Calculated properties

tetragonal WSi2 [I4/mmm], (001) surface, ending in Si over W | r2SCAN | E$_{surf}$ 2.68 J m-2
trigonal TlHgGaF$_6$ [P312], F vacancy, in the growth environment that most promotes this defect | r2SCAN with HSE06 band edges (remark: further charges may be stable) | formation energy with the Fermi level at midgap 1.23 eV
monoclinic Ag$_2$CdSiTeSe$_3$ [Cm], interstitial H atom | HSE06 | (1+/1-) level relative to the valence band maximum 0.92 eV | (1+/1-) level's depth below the conduction band minimum 0.29 eV
orthorhombic Na$_2$Li$_2$B$_2$O$_5$(0 0 1) slab [Cmcm], a half-occupied layer of Na termination above Li, from the bulk band edges | HSE06 | ionization potential 5.01 eV
Y3Ir [Pnma] | r2SCAN | shortest Y–Ir distance 2.74 Å
monoclinic Ga$_2$O$_3$, S-on-O substitution neighboring a N-on-O substitution | r2SCAN | complex binding energy for ($\mathrm{N_{O}}$–$\mathrm{S_{O}}$)$^{3+}$ formed from $\mathrm{N_{O}}^{1+}$ + $\mathrm{S_{O}}^{2+}$ (isolated defects minus complex) 1.28 eV | complex binding energy for ($\mathrm{N_{O}}$–$\mathrm{S_{O}}$)$^{1+}$ formed from $\mathrm{N_{O}}^{1+}$ + $\mathrm{S_{O}}^{0}$ (isolated defects minus complex) 1.86 eV | complex binding energy for ($\mathrm{N_{O}}$–$\mathrm{S_{O}}$)$^{1-}$ formed from $\mathrm{N_{O}}^{1-}$ + $\mathrm{S_{O}}^{0}$ (isolated defects minus complex) 0.04 eV
Y4GeO8 [Pnma], (110) surface, ending in O over YO, O and 2 O, from the bulk band edges | HSE06 | ionization potential 6.92 eV
triclinic Mg$_4$TiN$_4$(0 0 1) slab [P$\bar{1}$], a half-occupied layer of Mg termination above N, from the bulk band edges | HSE06 | electron affinity (EA) 1.88 eV
perovskite BaZrS$_3$, interstitial H atom | DD-RSH-CAM | (1+/0) level relative to the valence band maximum 1.99 eV | (1+/0) level's depth below the conduction band minimum 0.00 eV
4H-SiC [P6$_3$mc], S-on-C substitution neighboring a Ga-on-Si substitution | HSE06 | complex binding energy for Fermi level at the valence band maximum (isolated defects minus complex) 1.15 eV | complex binding energy for Fermi level in the middle of the gap (isolated defects minus complex) 1.38 eV | complex binding energy for Fermi level at the conduction band minimum (isolated defects minus complex) 0.60 eV | complex binding energy for neutral pair from neutral constituents (isolated defects minus complex) 3.52 eV
monoclinic Sr$_6$SeS$_5$ [C2/m], interstitial H atom | DD-RSH-CAM | (1+/1-) level relative to the valence band maximum 2.66 eV | (1+/1-) level's depth below the conduction band minimum 1.49 eV
monoclinic Tm$_2$OS$_2$(0 0 1) slab [P2$_1$/c], S termination above S and O, from the bulk band edges | r2SCAN (remark: 4f levels left out) | electron affinity (EA) 3.40 eV